Calculated properties

We ran RPBE on rescaled r2SCAN geometries on Clᵢ in titanium nitride TiN (Fm3̄m, No. 225) (another low-energy configuration, substitutional Cl on the N sublattice with the ejected N left off-lattice, Cl with 6 Ti and 10 N neighbors and 0.13 Å from the closest N site of the perfect crystal) (remark: not checked against measurements; the small cell strains the interstitial, raising its energy) and found that its ZPE-uncorrected site energy measured from the r2SCAN-preferred chlorine site (coordination of 6 Ti and 6 N, host nitrogen displaced off the lattice sites) is 0.11 eV.
When the CH₃C(O)NC/Ru(0001) adsorption system is calculated with rev-vdW-DF2 (remark: this method missed its lab check), the reaction energy of formation from gaseous CH₄, NH₃, H₂O and H₂ is 2.95 eV.